formula	case	functional	remark	zero-point energy correction to the transition-state energy relative to the free gas and the empty glass [eV]	zero-point energy correction to the reaction energy (relative to the free gas and the empty glass) [eV]
a-Si4O5N2	reaction Si-O + HBr → Si-Br + H-O of one molecule with one Si-O bond, at one 1.61 Å bond picked as typical, with the attacked Si bonded to 3 O and 1 N, and the leaving O to 2 Si at an angle of 149° to the bond	r2SCAN+rVV10	a learned potential made the glass; the attacked bond doesn't fully break	0.14	0.15